Q: What does PW6B95-D3(BJ)//ωB97X-D3(BJ) give for the gas-phase ligand exchange Co(EtCp)2 + AlH3 → CoH(EtCp) + AlH2(EtCp) (remark: not checked against measurements)?
A: The transition-state enthalpy (298 K, doublet, step 2 of 2) relative to infinitely separated reactants is -39.0 kJ mol⁻¹.

Task: estimate the PBE0-D3(BJ)//ωB97X-D3(BJ) result for the homogeneous gas-phase addition reaction Ta((CH3)3CN)(N(CH3)2)3 + BCl3 → Ta(BCl2NC(CH3)3)(N(CH3)2)3Cl (remark: not checked against measurements; a lower saddle may exist).
Answer: enthalpy of the singlet transition state for step 2 of 2 relative to the separated reactants at 298 K -115.2 kJ mol⁻¹

Q: What does PW6B95-D3(BJ)//ωB97X-D3(BJ) give for the gas-phase ligand exchange Rh(acac)(cod) + Al(CH3)2Cl → Rh(cod)Cl + Al(acac)(CH3)2 (acac: acetylacetonate, cod: 1,5-cyclooctadiene) (remark: not checked against measurements)?
A: The enthalpy of the singlet transition state for step 1 of 2 relative to the separated reactants at 298 K is -47.7 kJ mol⁻¹.

Q: What does PW6B95-D3(BJ)//ωB97X-D3(BJ) give for the gas-phase ligand exchange SnH2Cl2 + AlH3 → SnH3Cl + AlH2Cl (remark: not checked against measurements; part of the path wasn't followed, so the barrier may be higher)?
A: The Δ‡H at 298 K referenced to the separated reactants (singlet reaction path) is -57.5 kJ mol⁻¹.

Task: estimate the ωB97M-V//ωB97X-D3(BJ) result for the gas-phase ligand exchange Ru(Me-amd)2(CO)2 + AlCl3 → Ru(Me-amd)Cl(CO)2 + Al(Me-amd)Cl2 (Me-amd: N,N'-dimethylacetamidinate) (remark: not checked against measurements).
Answer: enthalpy of the singlet transition state for step 1 of 2 relative to the separated reactants at 298 K -149.0 kJ mol⁻¹

Task: estimate the PBE0-D3(BJ)//ωB97X-D3(BJ) result for the gas-phase addition Mo((CH3)3CN)2(N(CH3)2)2 + BH3 → MoH(BH2NC(CH3)3)((CH3)3CN)(N(CH3)2)2 (remark: not checked against measurements).
Answer: enthalpy of the singlet transition state for step 2 of 2 relative to the separated reactants at 298 K -81.3 kJ mol⁻¹

Task: estimate the ωB97M-V//ωB97X-D3(BJ) result for the gas-phase oxygen atom transfer (OAT) reaction of Ir(CH2CHCH2)(CO)2 with N2O forming IrO(CH2CHCH2)(CO)2 and N2 (remark: this method missed its lab check on activation energies; a far lower saddle may exist).
Answer: enthalpy of the singlet transition state for step 2 of 2 relative to the separated reactants at 298 K 180.2 kJ mol⁻¹

Q: What does PW6B95-D3(BJ)//ωB97X-D3(BJ) give for the gas-phase ligand exchange PtH(CH3)2Cp + AlH3 → PtH2(CH3)Cp + AlH2(CH3) (remark: not checked against measurements; a run didn't converge)?
A: The enthalpy of the singlet transition state for step 2 of 2 relative to the separated reactants at 298 K is -24.8 kJ mol⁻¹.

Q: What does PW6B95-D3(BJ)//ωB97X-D3(BJ) give for the gas-phase ligand exchange Rh(EtCp)(chd) + AlH3 → RhH(chd) + AlH2(EtCp) (chd: 1,3-cyclohexadiene) (remark: not checked against measurements)?
A: The enthalpy of the singlet transition state for step 1 of 2 relative to the separated reactants at 298 K is 3.2 kJ mol⁻¹.

Task: estimate the r2SCAN-D4//ωB97X-D3(BJ) result for the gas-phase ligand exchange Hf(N(CH3)2)3Cp + AlH3 → HfH(N(CH3)2)3 + AlH2Cp (remark: not checked against measurements).
Answer: enthalpy of the singlet transition state for step 1 of 2 relative to the separated reactants at 298 K -27.7 kJ mol⁻¹

Task: estimate the PW6B95-D3(BJ)//ωB97X-D3(BJ) result for the gas-phase ligand exchange Pt(CH3)3Cp + Zn(C2H5)2 → Pt(C2H5)(CH3)2Cp + Zn(C2H5)(CH3) (remark: not checked against measurements; DFT didn't confirm the whole path; part of the path wasn't followed, so the barrier may be higher).
Answer: enthalpy of the singlet transition state for step 2 of 2 relative to the separated reactants at 298 K 99.3 kJ mol⁻¹

Task: estimate the r2SCAN-D4//ωB97X-D3(BJ) result for the gas-phase ligand exchange Rh(C2H4)2(acac) + GeH4 → RhH(C2H4)2 + GeH3OC(CH3)(CHC(CH3)(O)) (acac: acetylacetonate) (remark: not checked against measurements; a far lower saddle may exist).
Answer: enthalpy of the singlet transition state for step 1 of 2 relative to the separated reactants at 298 K 24.3 kJ mol⁻¹

Q: What does ωB97M-V//ωB97X-D3(BJ) give for the gas-phase protolysis Ru(Me-amd)2(CO)2 + HCl → Ru(Me-amd)Cl(CO)2 + HMe-amd (HMe-amd: N,N'-dimethylacetamidine, Me-amd: N,N'-dimethylacetamidinate) (remark: this method missed its lab check on activation energies; DFT didn't confirm the whole path)?
A: The enthalpy of the singlet transition state for step 2 of 2 relative to the separated reactants at 298 K is -19.5 kJ mol⁻¹.

Q: What does r2SCAN-D4//ωB97X-D3(BJ) give for the gas-phase silylation Hf(N(CH3)2)4 + SiH2Cl2 → Hf(N(CH3)2)3(SiHCl2) + HN(CH3)2 (remark: not checked against measurements; part of the path wasn't followed, so the barrier may be higher)?
A: The enthalpy of the singlet transition state for step 2 of 2 relative to the separated reactants at 298 K is 44.4 kJ mol⁻¹.

Q: What does PW6B95-D3(BJ)//ωB97X-D3(BJ) give for the gas-phase protolysis Ru(dmpd)2 + HI → Ru(dmpd)I + Hdmpd (Hdmpd: 2,4-dimethyl-1,3-pentadiene, dmpd: 2,4-dimethylpentadienyl) (remark: the same calculation in ωB97M-V missed its lab check on activation energies)?
A: The enthalpy of the singlet transition state for step 1 of 2 relative to the separated reactants at 298 K is 0.9 kJ mol⁻¹.

Task: estimate the r2SCAN-D4//ωB97X-D3(BJ) result for the metathesis reaction MoOF4 + BCl3 → MoOClF3 + BCl2F in the gas phase (remark: not checked against measurements).
Answer: enthalpy of the singlet transition state for step 2 of 2 relative to the separated reactants at 298 K 8.9 kJ mol⁻¹

Task: estimate the r2SCAN-D4//ωB97X-D3(BJ) result for the reaction of Rh(C5H7O2)(cod) with BCl3 in the gas phase to give Rh(cod)Cl and BCl2OC(CH3)(CHC(CH3)(O)) (acac: acetylacetonate, cod: 1,5-cyclooctadiene) (remark: not checked against measurements).
Answer: enthalpy of the singlet transition state for step 2 of 2 relative to the separated reactants at 298 K -30.9 kJ mol⁻¹

Task: estimate the ωB97M-V//ωB97X-D3(BJ) result for the protolytic elimination of HCl from IrCl3 + N2H4 to form Ir(NH2NH)Cl2 in the gas phase (remark: this method missed its lab check on activation energies; strong spin-orbit coupling is left out).
Answer: H(TS) − H(separated reactants) at 298 K for triplet step 2 of 2 -69.4 kJ mol⁻¹

Task: estimate the PBE0-D3(BJ)//ωB97X-D3(BJ) result for the gas-phase ligand exchange Ru(MeCp)2 + AlCl3 → Ru(MeCp)Cl + Al(MeCp)Cl2 (remark: not checked against measurements).
Answer: enthalpy of the singlet transition state for step 1 of 2 relative to the separated reactants at 298 K 41.4 kJ mol⁻¹

Task: estimate the ωB97M-V//ωB97X-D3(BJ) result for the gas-phase addition MoO2(acac)2 + BH3 → MoH(O)(BH2O)(acac)2 (acac: acetylacetonate) (remark: not checked against measurements).
Answer: enthalpy of the singlet transition state for step 2 of 2 relative to the separated reactants at 298 K -50.7 kJ mol⁻¹

Task: estimate the r2SCAN-D4//ωB97X-D3(BJ) result for the metathesis reaction IrCl(CO)3 + SiH(CH3)3 → IrH(CO)3 + SiCl(CH3)3 in the gas phase (remark: not checked against measurements).
Answer: enthalpy of the singlet transition state for step 2 of 2 relative to the separated reactants at 298 K 24.5 kJ mol⁻¹

Task: estimate the ωB97M-V//ωB97X-D3(BJ) result for the gas-phase reaction Si(OCH3)3(CH2CH2CH3) + cyclo[NHSiH2NHSiH2] → Si(OCH3)2(CH2CH2CH3)(NHSiH2NHSiH2OCH3) (second reactant: a molecular model of a silazane ring of two Si; surface modeled: silicon nitride) (remark: not checked against measurements; a structure keeps a stray imaginary mode; a lower saddle may exist).
Answer: enthalpy of the singlet transition state for step 1 of 2 relative to the separated reactants at 298 K 18.2 kJ mol⁻¹

Q: What does PBE0-D3(BJ)//ωB97X-D3(BJ) (ωB97X-V for some structures) give for the insertion RuCl2(CO)3(g) + SiCl2(g) → Ru(SiCl3)Cl(CO)3(g) (remark: the same calculation in ωB97M-V missed its lab check on activation energies)?
A: The enthalpy of the singlet transition state for step 2 of 2 relative to the separated reactants at 298 K is -224.8 kJ mol⁻¹.

Task: estimate the PW6B95-D3(BJ)//ωB97X-D3(BJ) result for the gas-phase protolysis Nb(OH)3Cl2 + H2O → Nb(OH)4Cl + HCl (remark: the same calculation in ωB97M-V missed its lab check on activation energies; DFT didn't confirm the whole path).
Answer: enthalpy of the singlet transition state for step 1 of 2 relative to the separated reactants at 298 K -1.2 kJ mol⁻¹